At the HSE06 on r²SCAN geometries level, an O atom (bonded to 1 In, 2 Ga and 1 Zn; to 1 In and 2 Ga without the defect; 3.92 Å from the defect) at an O vacancy holding one H (charge +1; as H on metal; the missing O was bonded to 1 In and 3 Zn; nearest metals Zn at 1.9 Å, Zn at 1.9 Å, Zn at 2.3 Å, In at 2.4 Å and Ga at 3.6 Å) in amorphous InGaZnO4 (cooled at 270 K/ps) (remark: such values missed their lab check; a learned potential made the glass) shows a ¹⁷O quadrupolar coupling constant C_Q of 3.07 MHz.